DFT results

crystal	symmetry	method	volume by a learned potential, on a structure that it relaxed and DFT didn't [Å³ per atom]	formation energy by a learned potential, on a structure that it relaxed and DFT didn't [eV per atom]	energy above rivals by a learned potential, on a structure that it relaxed and DFT didn't [meV per atom]
Zr2Ir3Ga	No. 194	a learned potential, on a structure that the potential relaxed and DFT didn't	16.38	-0.834	34
Y2NiBr	No. 62	a learned potential, on a structure that the potential relaxed and DFT didn't	25.04	-0.896	70
ZrNi2GeSi	No. 129	a learned potential, on a structure that the potential relaxed and DFT didn't	14.00	-0.712	30
Ca3Ni8Cd	R-3m	a learned potential, on a structure that the potential relaxed and DFT didn't	15.44	-0.111	30
CaLa2PtGe2	No. 36	a learned potential, on a structure that the potential relaxed and DFT didn't	25.45	-0.876	73
WB9	No. 160	a learned potential, on a structure that the potential relaxed and DFT didn't	7.41	0.139	237
CsZr2Ti2N5	No. 166	a learned potential, on a structure that the potential relaxed and DFT didn't	12.80	-1.423	90
MoAl4Si	No. 20	a learned potential, on a structure that the potential relaxed and DFT didn't	14.82	-0.158	87
La3Mg3Ni2Au	No. 189	a learned potential, on a structure that the potential relaxed and DFT didn't	22.90	-0.380	1
BaMgPd	No. 194	a learned potential, on a structure that the potential relaxed and DFT didn't	28.74	-0.436	75
Li3PdCu2P2	No. 164	a learned potential, on a structure that the potential relaxed and DFT didn't	13.51	-0.488	76
Pb2MnO6	No. 149	a learned potential, on a structure that the potential relaxed and DFT didn't	11.87	-1.150	102
ZrFe2GaSi	No. 107	a learned potential, on a structure that the potential relaxed and DFT didn't	14.69	-0.406	111
LiYPtSn	No. 216	a learned potential, on a structure that the potential relaxed and DFT didn't	18.38	-0.975	-22
CrMoO6	No. 5	a learned potential, on a structure that the potential relaxed and DFT didn't	14.90	-1.661	74
NaVTeO6	Ima2	a learned potential, on a structure that the potential relaxed and DFT didn't	14.45	-1.773	19